Calculated properties

Calculations on the (0 0 1) K₃NbS₄ surface in #62 (S termination above 2 K, from the bulk band edges) with r2SCAN+rVV10 yield an IP of 4.18 eV.